## surface reaction BH3_ads → BH2_ads + H_ads on Mo(110) with 10.7 × 10¹⁴ cm⁻² of preadsorbed O, surface cell area 1.12 nm²
RPBE//rev-vdW-DF2 results
remark: the layer rearranges into a higher form than its reference, and a lower one may exist; the layer rearranges into a lower form than its reference; the layer has a lower arrangement that the search missed; the barrier may be far too high, as the path may not begin at the reactant's lowest pose; the barrier may be too low, as DFT didn't follow the whole path
reverse activation barrier from the separately adsorbed products: 1.25 eV